Simulation summary

| Compound | Space group | Theory | Result |
|---|---|---|---|
| Cd3Mg2Se4Te2Zn | Cm, No. 8 | DFT-r2SCAN | heat of formation -0.92 eV atom⁻¹ |
| AgNb3 | Fm-3m, No. 225 | DFT-r2SCAN | crystallographic density Dx 9.006 g/cm3; mean NN distance 2.850 Å; lattice parameter a 6.582 Å; average distance d_avg from Nb to the 8 nearest atoms 2.850 Å; average distance d_avg from Ag to the 8 nearest atoms 2.850 Å |
| Ga2SeSi | I-42d, No. 122 | DFT-HSE06 | volume per atom 23.2 Å3/atom |
| TaRuRh2 | Cmcm | DFT-PBEsol | heat of formation -0.46 eV atom⁻¹ |